1. rhombohedral MgCd3S2Se2 in R3m, (11-20) slab, 4.2 Å film: MACE-MPA-0 (machine-learned potential) γ_surf 0.26 J m-2
2. orthorhombic CdZn6O7 in Imm2, neutral O vacancy (site 3 of 4), 28-atom cell: HSE06 average outward displacement of the defect's nearest neighbors -0.149 Å, maximum host-atom displacement Δr_max 0.405 Å
3. tetragonal Ti2WIn in P4/mmm, neutral W vacancy, 32-atom cell: r²SCAN mean density of states in a window of roughly ±0.4 eV centred on E_F 0.658 states/eV per atom
4. MgZn2Se3 in I-4m2, neutral Se vacancy (next to 4 Zn), 30-atom cell, from the pure elements: HSE06 (remark: doubtful: it includes the strain energy of another functional's geometry) defect formation energy 3.89 eV
5. orthorhombic ScHfZr2 in Pnma, (001) slab, 19.2 Å film: r²SCAN+SOC calculated bandgap energy 0.00 eV
6. tetragonal La5TlS4 in I4/m: PET-MAD-S 1.6 (machine-learned potential) shear modulus (VRH average) 34.53 GPa, E_Hill 89.59 GPa, elastic stiffness c11 142.5 GPa, elastic stiffness c12 45.78 GPa, elastic stiffness c13 31.44 GPa, elastic stiffness c33 160.8 GPa
7. Ba3Fe2PbO9 in P-3m1, neutral Pb-on-Fe antisite, 30-atom cell: HSE06 mean density of states in a window of roughly ±0.4 eV centred on E_F 0.051 states/eV per atom, spin polarisation of the electronic states near the Fermi level 99.93 %, total magnetic moment per cell 12 μ_B, largest atomic spin magnetic moment 3.735 μ_B
8. hexagonal Mg12Zn2In3Ga in P-6: HSE06 ΔH_f -0.10 eV/atom
9. Ba2CuO2IBr in I4mm: r²SCAN mean density of states in a window of roughly ±0.4 eV centred on E_F 0.208 states/eV per atom
10. MnPt4Co4 in I4/mmm: r²SCAN ΔH_f -0.19 eV/atom
11. monoclinic SnGe4 in Cm, neutral Ge vacancy (site 6 of 8), 30-atom cell: r²SCAN mean density of states in a window of roughly ±0.4 eV centred on E_F 0.187 states/eV per atom
12. MgHf2In3 in P4/mmm, (110) surface, 4.4 Å film: MACE-MPA-0 (machine-learned potential) γ_surf 0.95 J m-2